{"compound": "CdAl2S3Se", "space_group": "P1", "system": "Br substituting for Se, 1 in 5", "method": "r²SCAN+D4", "remark": "doubtful: it includes the strain energy of another functional's geometry", "ΔE_sub [eV]": 1.78}
{"compound": "monoclinic Ag2GeS3", "space_group": "Cm", "system": "cadmium dopant on a silver site, on 1 of 12 sublattice sites", "method": "DFT-PBEsol", "ΔE_sub [eV]": -0.25}
{"compound": "orthorhombic lanthanum rhodium gold antimonide La2Rh3AuSb4", "space_group": "C222", "system": "calcium dopant on a lanthanum site, on 1 of 6 sublattice sites", "method": "r²SCAN+SOC", "remark": "doubtful: it includes the strain energy of another functional's geometry", "ΔE_sub [eV]": 1.18}
{"compound": "CuAl7", "space_group": "P4/mmm", "system": "Mn substituting for Cu, 1 in 8", "method": "DFT-HSE06", "remark": "doubtful", "ΔE_sub [eV]": -0.13}